DFT results

Within HSE06, TlRbBi2S4 (space group #5) (on the lattice of CsRbBi2S4) is found to have a mean nearest-neighbor separation of 2.763 Å and a mean distance between the thallium site and the 6 closest atoms of 3.488 Å.